Computed values

Task: estimate the RPBE on rescaled r2SCAN geometries result for carbon trapped by the hafnium vacancy in B2Hf (P6/mmm) (3 B around C, host B atoms off their lattice positions, vacancy creation counted, CH4 precursor with H2 by-product, pure Hf reference) (remark: not checked against measurements).
Answer: solution energy without ZPE correction 9.73 eV and solution energy including r2SCAN zero-point energy 9.19 eV

Task: estimate the LAK on r2SCAN geometries result for an O atom (bonded to 3 Ga at 1.86 to 1.87 Å) in amorphous In-Ga-Zn-O (In:Ga:Zn = 1:4:1) (defect-free, melt-quenched sample 5) (remark: such values missed their lab check; a learned potential made the glass).
Answer: ¹⁷O quadrupolar coupling constant C_Q 5.57 MHz

Task: estimate the transition-state theory on HSE06-D3(BJ)//r2SCAN+rVV10 result for the reaction GeH3SiH3(g) + H* → GeH3* + SiH4(g) (exchange with a surface group; the molecule's Ge atom gives one of its own H atoms to the leaving group, and takes the surface's) at a surface Ge atom on Ge(111):H (1.25 nm² simulation cell) (remark: not checked against measurements).
Answer: log10 of the gas-surface reaction rate in s⁻¹ per free site at a reactant gas pressure of 1 Torr and 300 °C -7.6, log10 of the gas-surface reaction rate in s⁻¹ per free site at a reactant gas pressure of 1 Torr and 400 °C -5.9, log10 of the gas-surface reaction rate in s⁻¹ per free site at a reactant gas pressure of 1 Torr and 500 °C -4.7, lg(k/s⁻¹), adsorbed state → TS, at 300 °C 0.1, lg(k/s⁻¹), adsorbed state → TS, at 400 °C 2.0 and lg(k/s⁻¹), adsorbed state → TS, at 500 °C 3.5

Q: What does r2SCAN+rVV10 give for a surface Hf atom (bonded to 5 O and H; 0.9 Å below the adsorbate-free surface's top heavy atom) beside reacted trisilylamine (split into H8NSi3 (on Hf and O) and H (on Hf)) on bare m-HfO2(001) surface (adsorption density 0.95 nm⁻²) (remark: the surface is metastable, as it has a lower form; other products may be lower)?
A: The shortest Hf–O bond length is 2.00 Å, the longest Hf–O bond length is 2.28 Å and the internuclear distance of the hafnium-hydrogen bond is 2.04 Å.

Task: estimate the HSEsol result for F on O's site next to a vacancy of Be in wurtzite BeO (P63mc) (in its lowest form at each charge) (remark: not checked against measurements).
Answer: Ω_rel for q = -1 with EF at the valence-band maximum 3.3 Å³, charge-state -1 relaxation volume, Fermi level pinned to the conduction band edge -4.6 Å³, strain derivative of the defect formation energy, dE_f/dε, for biaxial tension in the (001) plane, q = -1, EF at the VBM -143 meV/%, lowest slope of formation energy vs. tensile strain among defect orientations, uniaxial stress along [100], charge -1, Fermi level at the valence band maximum -57 meV/% and maximum strain derivative of the defect formation energy over orientations, uniaxial tension along [100], charge state -1, Fermi level at the VBM -51 meV/%

Task: estimate the hybrid DFT (HSE06) result for vanadium (V, which isn't a vacancy) on Al's site in α-Al2O3 (R-3c) (charge 0, spin 1, about C3 symmetry, nucleus: O with 3 Al at 1.85 to 1.99 Å and 1 V at 2.03 Å, 2.03 Å from the atom with the most spin, mean of 3 alike).
Answer: smallest-magnitude principal value of the ¹⁷O hyperfine tensor 0.30 MHz, ¹⁷O A-tensor eigenvalue of intermediate magnitude -1.34 MHz, ¹⁷O principal hyperfine coupling constant (largest in magnitude) 1.98 MHz and core-polarization contribution to the ¹⁷O isotropic hyperfine coupling constant -0.04 MHz

Task: estimate the LAK on r2SCAN geometries result for a Zn atom (bonded to 5 O at 2.02 to 2.29 Å) in amorphous oxide of In and Zn in the atomic ratio 1:5 (defect-free, melt-quenched sample 3) (remark: such values missed their lab check; a learned potential made the glass).
Answer: ⁶⁷Zn NQCC (C_Q) 10.0 MHz

Task: estimate the HSE06//r2SCAN+rVV10 result for the removal of one surface atom as LaBr3(g) on clean hexagonal La2O3(0001) surface after substitution of 1.7 O nm⁻² by 2 Br each (in-plane supercell area: 1.20 nm2) (remark: not checked against measurements; an upper bound).
Answer: energy cost of removal at the easiest site found, with any ligands abstracted from the surface 5.22 eV

Task: estimate the r2SCAN+rVV10//rev-vdW-DF2 result for the reaction C2H4* → 2 CH2* on Si-terminated PtSi(011) (axes b < a < c) precovered with 15.8 Si per nm² (periodic surface cell of 1.58 square nanometres) (remark: the same calculation in rev-vdW-DF2 missed its lab check on clean surfaces' barriers; the barrier may be too high, as the path starts above the reactants' lowest state; the surface itself rearranges; the search may have missed a lower arrangement of the layer).
Answer: reverse activation energy relative to the separately adsorbed products 2.63 eV, ETS − E(gas-phase reactant) 0.58 eV and transition-state destabilization relative to the clean surface, both energies referenced to the gas (positive = less stable) 0.33 eV

Task: estimate the TASK result for an N vacancy near the interface of HfO2 on GaN(0001) (4.1 Å into the GaN from interface 1, the Ga face, (0001), of GaN against HfO2, at a site bonded to 4 Ga) (remark: one site in one model; the same calculation in HSE06 missed its lab check).
Answer: thermodynamic charge transition level ε(+3/+1) referenced to the GaN valence band maximum 0.05 eV and thermodynamic charge transition level ε(+1/-1) referenced to the GaN valence band maximum 2.58 eV

Q: What does r2SCAN+rVV10 give for the reaction N2H4(g) → NH2* + NH2* (dissociative adsorption; NH2 goes to the N atom and NH2 to the In atom) at two top atoms that face each other across a trough (bare In and bare N) on clean (10-10) surface of InN (1.61 nm² simulation cell)?
A: The difference in zero-point energy between the transition state and the adsorbed state is -0.13 eV, the zero-point energy correction to the transition-state energy relative to the separated reactants is -0.07 eV, the ZPE correction to the adsorption energy of the unreacted adsorbed state is 0.06 eV and the zero-point vibrational energy (ZPVE) correction to the reaction energy of the product relative to the separated reactants is 0.01 eV.

Task: estimate the rev-vdW-DF2 result for CH2CHCH2 adsorbed on Si-terminated MnP-structured RhSi(011) (b < a < c) precovered with 10.1 Si nm⁻² (periodic surface cell of 1.58 square nanometres) (remark: the surface itself rearranges; an adsorbed state may be short-lived; the search may have missed a lower arrangement of the layer).
Answer: minimum adsorbate–surface C–Si distance 1.90 Å, length of the longest C-H bond within the adsorbed species 1.11 Å and C-C bond length of the adsorbed species 1.53 Å

Q: What does transition-state theory on r2SCAN+rVV10 give for an individual Nb atom on the (110) surface of Cu (remark: this method missed its lab check on barriers; the adatom is metastable, as it's lower once it enters or rearranges the surface; functionals disagree on its spin; the prefactor is assumed, and may be tenfold off; only a scale, as the barrier is under 3 kT)?
A: The rate per path of the adatom exchange mechanism with a surface-layer atom at 400 °C is 1.2e+11 s⁻¹.

Task: estimate the hybrid DFT (HSE06) result for a Zr-for-Si substitution neighboring interstitial O in low quartz (O2Si) (global-minimum configuration found for each charge state) (remark: the supercell may bias an open shell's anisotropy; not checked against measurements).
Answer: (0/-1) charge transition level above the VBM at -1.5% hydrostatic volume change 3.680 eV, (0/-1) charge transition level above the VBM at +1.5% hydrostatic volume change 3.663 eV, ε(0/-1) − E_VBM at -2% biaxial (001) strain 3.733 eV, ε(0/-1) − E_VBM at +2% biaxial (001) strain 3.601 eV, (0/-1) charge transition level above the VBM at -1% strain under uniaxial stress along [100], most favorable defect orientation 3.665 eV and (0/-1) charge transition level above the VBM at +1% strain under uniaxial stress along [100], most favorable defect orientation 3.636 eV

Task: estimate the DFT (PBEsol) result for C-doped monoclinic HfO2 (P21/c) with C on 3.12% of anion sites and charge-compensating vacancies on 3.12% of O sites (supercell of Hf32C2O60, σij = 0 for all components) (remark: not checked against measurements).
Answer: energy above the polar orthorhombic phase (Pca2_1) -78.7 meV per formula unit

Task: estimate the rev-vdW-DF2 result for the reaction CpH* → (Cp)* + H* on Al/Cu-terminated θ-CuAl2(101) (remark: this method missed its lab check).
Answer: ETS − EIS, with the adsorbed reactant as initial state 0.56 eV and ETS − E(gas-phase reactant) -0.13 eV